DFT results

Compound, Symmetry, System, Method, Remark, Result
Ni3N, P6322, +1% uniaxial strain along [1-100], optB88-vdW, -, mean density of states in a window of roughly ±0.2 eV centred on E_F 0.604 states/eV per atom
AlB2-type hafnium diboride, "P6/mmm, #191", uniaxial strain ε = +3% along [11̄00], r²SCAN, -, mean density of states in a window of roughly ±0.2 eV centred on E_F 0.105 states/eV per atom; E_strain 15.26 meV per atom; axial stress under uniaxial loading (tensile positive) 16.04 GPa
CaMgAu₂Si₂, "P3̄m1, #164", -, mBEEF, -, mean density of states in a window of roughly ±0.2 eV centred on E_F 0.309 states/eV per atom
Ba2Pt3CuSn4, P-4m2, +3% uniaxial strain along [001], AM05, -, mean density of states in a window of roughly ±0.2 eV centred on E_F 0.517 states/eV per atom
MnCoAl, "I4mm, #107", -, PBEsol+SOC, -, mean density of states in a window of roughly ±0.2 eV centred on E_F 0.987 states/eV per atom; maximum spin magnetic moment on a single atom 2.026 μB; maximum absolute site-resolved orbital moment m_orb 0.028 μB
La2MoO2, I4/mmm, -, LDA, "doubtful: a missing or small moment may come from starting with too little spin, or none", mean density of states in a window of roughly ±0.2 eV centred on E_F 1.463 states/eV per atom
TiCu₅, "F4̄3m, #216", uniaxial strain ε = +1% along [110], GGA-PBEsol, -, mean density of states in a window of roughly ±0.2 eV centred on E_F 0.704 states/eV per atom; E_strain 0.728 meV per atom; axial stress under uniaxial loading (tensile positive) 1.867 GPa
TaMo₂W₃Al₂, "C2, #5", -, GGA-PBEsol, -, mean density of states in a window of roughly ±0.2 eV centred on E_F 0.301 states/eV per atom
germanium selenide, "Pmma, #51", lattice fixed to that of GeS, r2SCAN+rVV10, -, mean density of states in a window of roughly ±0.2 eV centred on E_F 0.073 states/eV per atom
YPt₇, "Fm3̄m, #225", lattice fixed to that of ScPt₇, HSE, doubtful, mean density of states in a window of roughly ±0.2 eV centred on E_F 0.719 states/eV per atom
La₅Ag₄Al, "P4/mmm, #123", -, GGA-PBEsol, -, mean density of states in a window of roughly ±0.2 eV centred on E_F 0.972 states/eV per atom
Ti2Cu3, I4/mmm, -, vdW-DF-C09, -, mean density of states in a window of roughly ±0.2 eV centred on E_F 1.007 states/eV per atom; spin polarization near the Fermi level -0.22 %; maximum spin magnetic moment on a single atom 0.185 μB
Ti₆C₃N, "C2, #5", lattice fixed to that of Zr₆C₃N, SOGGA, -, mean density of states in a window of roughly ±0.2 eV centred on E_F 0.644 states/eV per atom
HfTaSe4, P-3m1, on the lattice of TaPtSe4, LDA, -, mean density of states in a window of roughly ±0.2 eV centred on E_F 0.432 states/eV per atom
Hf3Zr3PtSb2, P-62m, "+2% biaxial strain in the (0001) plane, other dimensions held", HSE, -, mean density of states in a window of roughly ±0.2 eV centred on E_F 0.417 states/eV per atom; E_strain 16.95 meV per atom; avg. in-plane stress (+ = tension) 5.941 GPa
Nb₅Cr₂, "R3̄m, #166", -, r²SCAN, -, mean density of states in a window of roughly ±0.2 eV centred on E_F 1.024 states/eV per atom
WMo₂Si₂C₅, "R3m, #160", -, LDA, -, mean density of states in a window of roughly ±0.2 eV centred on E_F 0.474 states/eV per atom
Ag₃Sn, "Fm3̄m, #225", -, GGA-PBEsol, -, mean density of states in a window of roughly ±0.2 eV centred on E_F 0.220 states/eV per atom; mean Fermi velocity ⟨v_F⟩ 11.73 10⁵ m/s; elastic modulus C11 94.14 GPa; elastic modulus C12 99.22 GPa; elastic modulus C44 48.91 GPa
Co4Ga, I4/m, -1.2% biaxial strain in the (001) plane, LDA, -, "mean density of states in a window of roughly ±0.2 eV centred on E_F 1.382 states/eV per atom; spin polarization near the Fermi level -54.83 %; maximum spin magnetic moment on a single atom 1.199 μB; MAE (positive for easy axis) 0.085 meV per atom; MCA energy density (+ easy axis, − easy plane) 1.317 MJ/m³; orbital moment m_orb of the most strongly magnetic element 0.058 μB"
Mn2RuGaN, P4/mmm, -, PBEsol+SOC, -, mean density of states in a window of roughly ±0.2 eV centred on E_F 0.859 states/eV per atom; maximum spin magnetic moment on a single atom 2.328 μB; maximum absolute site-resolved orbital moment m_orb 0.055 μB
V₂S₃Se, "P3m1, #156", -, r2SCAN+rVV10, -, mean density of states in a window of roughly ±0.2 eV centred on E_F 0.227 states/eV per atom; spin polarization near the Fermi level -62.39 %; maximum spin magnetic moment on a single atom 1.005 μB
HfTi₃Ge₄, "Pmmm, #47", sheared by +1.12% between the [100] and [010] axes, GGA-PBEsol, -, mean density of states in a window of roughly ±0.2 eV centred on E_F 0.551 states/eV per atom; E_strain 0.249 meV per atom; shear stress 0.416 GPa
Pt2Ni3B2, C2/m, at 4.5 GPa, GGA-PBEsol, -, mean density of states in a window of roughly ±0.2 eV centred on E_F 0.486 states/eV per atom
rock salt cadmium telluride, -, "(110) biaxial strain, ε = +0.75%", r²SCAN, -, mean density of states in a window of roughly ±0.2 eV centred on E_F 0.417 states/eV per atom; mean Fermi velocity ⟨v_F⟩ 5.012 10⁵ m/s; E_strain 0.605 meV per atom; avg. in-plane stress (+ = tension) 0.626 GPa